First-principles data

When Ba3FeF9 in Pnma is calculated with r2SCAN+U, the shortest Fe–F bond length is 1.90 Å and the shortest Ba–F bond length is 2.49 Å.
We ran r²SCAN on BaMg<sub>9</sub>Au<sub>3</sub> in No. 12 and found that its shortest Mg–Au bond length is 2.81 Å, its distance between nearest gold atoms is 2.82 Å and its shortest Ba–Mg bond length is 3.54 Å.